| compound | symmetry | system | method | remark | result |
|---|---|---|---|---|---|
| bare (110)-oriented Mo | - | band of the antisymmetric Mo-O stretch of O bonded to three Mo (the higher in wavenumber of 2 such; one mode per cell) at the reacting site after the step OH* → O* + H* (earlier: OH is adsorbed alone), in-plane cell area of 1.1 nm² | DFT (PBEsol) | the product may have lower forms | mean length of the stretching bonds 2.042 Å |
| gaseous Zn(dmp)2 | - | name: bis(3-dimethylaminopropyl)zinc | binary-encounter-Bethe (BEB) theory on G0W0 levels//ωB97X-D3(BJ) | not checked against measurements | total electron-impact ionization cross section at 8 eV 0.0946 Å²; total electron-impact ionization cross section at 10 eV 0.970 Å²; total electron-impact ionization cross section at 12 eV 2.33 Å²; total electron-impact ionization cross section at 15 eV 6.03 Å²; total electron-impact ionization cross section at 20 eV 13.6 Å²; total electron-impact ionization cross section at 30 eV 25.0 Å² |
| monoclinic hafnium(IV) oxide | - | Ca–Ti defect pair (Ca_Hf–Ti_Hf), charge -1, spin 1/2, about C1 symmetry, nucleus: Ti with 6 O at 1.84 to 2.16 Å, part of the defect, 2.78 Å from the atom with the most spin | r2SCAN on HSE06 geometries | transition-metal guests' couplings missed their lab check; this charge is never the stable one; in a test radical the isotropic part was over 25% off the all-electron value | isotropic ⁴⁷Ti hyperfine coupling a 3.02 MHz; axial ⁴⁷Ti hyperfine coupling b (A∥ = a + 2b) 0.11 MHz |
| amorphous gallium zinc oxide with an atomic Ga:Zn ratio of 1:5 | - | Ga atom (with a share of the trapped electrons; neighbours O at 1.87, 1.87 and 1.89 Å; nearest metal Ga at 2.50 Å; 1.58 Å from the defect) at an O vacancy with one H 2.3 Å away (charge -1; as H on metal; the missing O was bonded to 2 Ga and 1 Zn; the metals nearest to the vacant site are Ga at 1.6 Å, Ga at 1.8 Å, Zn at 2.5 Å, Zn at 2.9 Å and Zn at 3.3 Å) | DFT (r2SCAN) | a learned potential made the glass; metals trap two of the electrons, and in HSE06 such forms are almost never as stable as charge +1 | gain of s electrons in the atom's sphere (relative to the same atom without the defect) 0.07 |
| 4H-carborundum | No. 186 | B–Si defect pair (B_C–Si_C), most stable configuration of each charge state | hybrid DFT (HSE06) | not checked against measurements | lowest principal value of the elastic dipole (positive if it expands the crystal) (charge -1, Fermi level at the valence band top) 27.5 eV; middle principal value of the elastic dipole (positive if it expands the crystal) (charge -1, Fermi level at the valence band top) 28.9 eV; highest principal value of the elastic dipole (positive if it expands the crystal) (charge -1, Fermi level at the valence band top) 33.4 eV |
| gaseous Mo(C2H4)(CO) | - | name: carbonyl(ethylene)molybdenum | G0W0@ωB97X-D3(BJ)//ωB97X-D3(BJ) | not checked against measurements; a ground state's spin is unsure | binding energy of occupied level 7 (counted from the highest, with levels of like energy grouped) 13.9 eV; binding energy of occupied level 8 (counted from the highest, with levels of like energy grouped) 14.9 eV; binding energy of occupied level 9 (counted from the highest, with levels of like energy grouped) 15.4 eV; binding energy of occupied level 10 (counted from the highest, with levels of like energy grouped) 15.5 eV; binding energy of occupied level 11 (counted from the highest, with levels of like energy grouped) 16.0 eV; binding energy of occupied level 12 (counted from the highest, with levels of like energy grouped) 16.2 eV |
| indium monophosphide (InP) | - | N–vacancy defect pair (N_P–V_P), charge -1, atom: P with 4 In at 2.54 to 2.63 Å, 4.1 Å from the defect | DFT (r2SCAN) | - | Bader charge of P (ground state) -0.84 e; change in the Bader charge of P (from the perfect crystal) -0.02 e |
| bare Cu(110) | - | ordered monolayer of the amine C10H6F17N (R-NH2 → RNH2*, R = 1H,1H,2H,2H-perfluorodecyl) | BEEF-vdW on rev-vdW-DF2 geometries | not checked against measurements; a thicker slab binds a little more weakly; a small difference, which magnifies errors | reaction energy per added molecule (on going from 2.79 to 3.19 per nm², negative if favourable) -1.8 eV; reaction energy per added molecule (on going from 3.19 to 3.72 per nm², negative if favourable) -2.1 eV |
| amorphous gallium zinc oxide with an atomic Ga:Zn ratio of 1:1 | - | Zn atom (bonded to 4 O; 2.89 Å from the defect) at interstitial H (charge -1; as a hydroxyl; nearest metals Ga at 2.3 Å, Zn at 2.4 Å, Zn at 2.6 Å, Zn at 2.7 Å and Zn at 2.9 Å) | HSE06 on r2SCAN geometries | such values missed their lab check; a learned potential made the glass; metals trap two of the electrons | quadrupole coupling C_Q of ⁶⁷Zn 27.4 MHz |
| SiH2Cl2(ads) → SiH2Cl(ads) + Cl(ads) on Si-terminated PtSi(011), axes b < a < c, at an Pt precoverage of 17.7 nm⁻² | - | in-plane cell area 1.58 nm² | rev-vdW-DF2 | this method missed its lab check on clean surfaces' barriers; the path may rise further; only an estimate, as no saddle converged; further bonds break past the saddle | energy of the transition state relative to the gas-phase reactant -0.54 eV |
| hexagonal hafnium diboride (HfB2) | No. 191 | vacancy-mediated Sc diffusion, occupying the Hf lattice site, associated with a missing Hf atom | PBEsol on r2SCAN geometries | not checked against measurements; activation energies built on it missed their lab check | migration barrier (within the (001) plane) 6.54 eV; upper bound on the migration barrier (in all three dimensions) 9.10 eV; top of the highest hop in which the guest moves (above the lowest guest-vacancy pair) 5.34 eV |
| InGaZnO4 (R3m) doped with antimony to 4.9×10²⁰ atoms/cm³ (4% of the zinc sites) | - | gallium and zinc occupying different crystal layers, neutral dopant superlattice, r2SCAN cell parameters of the undoped host, site symmetry m (C_s), SOC excluded | DFT (r2SCAN) | the same calculation in HSE06 missed its lab check | calculated change in the band gap on doping (between the host-like band edges) 0.298 eV |
| rutile tin dioxide | No. 136 | rhenium incorporated on the tin sublattice, net spin 1 μB at charge +2 and 2 μB at charge +1 | HSE06 + one-dimensional multiphonon theory | other routes probably dominate; such values missed their lab check badly, and real capture can be far faster | direct multiphonon capture cross-section at 300 K (electron capture at charge +2) 1.8e-19 cm²; direct multiphonon capture cross-section at 150 K (electron capture at charge +2) 3.5e-19 cm²; direct multiphonon capture cross-section at 450 K (electron capture at charge +2) 1.3e-19 cm²; direct multiphonon capture coefficient at 300 K (electron capture at charge +2) 4.5e-12 cm³/s; activation energy of the capture cross-section near 300 K (electron capture at charge +2) -0.02 eV |
| splitting of an adsorbed C2H2 molecule into 2 CH adspecies on Rh(100) | - | - | optB88-vdW//rev-vdW-DF2 | not checked against measurements | reaction energy (each species adsorbed separately) -0.41 eV |
| bare (001) surface of C54-TiSi2 | - | surface Si atom (bonded to 4 Ti and 2 Si, and to S of the adsorbate; level with the adsorbate-free surface's top heavy atom) beside intact adsorbed COS, coverage = 0.64/nm2 | PBEsol ΔSCF on r2SCAN+rVV10 geometries | its lab check passed, but had no case like this; the thin slab distorts; the surface is metastable, as it has a lower form; partly dissociated, with a bond stretched by over 18% | core-level Si 2p3/2 binding energy (from the Fermi level, calibrated to one measured line) 99.93 eV; core-level Si 2p3/2 binding-energy shift (relative to the substrate's own line) 0.78 eV |
| cubic ordered AlSb0.75As0.25 | No. 215 | Pb on the Al site (Pb_Al), ordered alloy, elemental reference states for all atomic chemical potentials | rev-vdW-DF2 with HSE06 band edges | not checked against measurements | formation energy with Fermi level in mid gap 1.46 eV; most stable charge with Fermi level in mid gap 1 e |